First-principles data

[PBE0-D3(BJ)//ωB97X-D3(BJ)] gas-phase dissociative ionization e⁻ + Ir(iPr-amd)(C2H4) → Ir(C2H4)⁺ + iPr-amd + 2 e⁻, iPr-amd: N,N'-diisopropylacetamidinato (remark: not checked against measurements): thermodynamic threshold energy at 0 K = 11.21 eV
[r2SCAN+rVV10] free-standing (01-11) film of 6 cation layers cut from hexagonal (P-3m1) La2O3, 1 exchanges of one O for 2 Cl on each face per 55 Å² cell, 2×1 supercell, hkl referred to 3.9 × 3.9 × 6.1 Å (remark: not checked against measurements; the k-mesh can miss a band edge): EA (bulk band edge, mean of both faces) = 3.15 eV